Task: estimate the r2SCAN result for an O atom (neighbours In at 2.14 Å (which has 5 O), In at 2.14 Å (6 O), In at 2.23 Å (6 O), In at 2.30 Å (6 O)) in amorphous In-Zn oxide (In:Zn = 5:1) (defect-free, quenched sample 6) (remark: not checked against measurements; a learned potential made the glass).
Answer: initial-state O 1s core-level shift (CLS) from the mean O binding energy in the defect-free film -0.07 eV

Task: estimate the r2SCAN result for an O atom (bonded to 1 In and 2 Ga; 2.96 Å from the defect) at an O vacancy (charge 0; the missing O was bonded to 1 In and 2 Ga; nearest metals Ga at 1.7 Å, Ga at 2.0 Å, In at 2.4 Å, In at 2.9 Å and Ga at 3.7 Å) in amorphous ternary oxide containing indium and gallium in a mole ratio of 2 to 1 (remark: not checked against measurements; a learned potential made the glass; it may ionize in a larger cell; with the core hole its sign may differ).
Answer: initial-state O 1s core-level shift (CLS) from the mean O binding energy in the defect-free film 0.68 eV and initial-state contribution to the O 1s binding energy shift, referenced to the same atom with no defect present 0.14 eV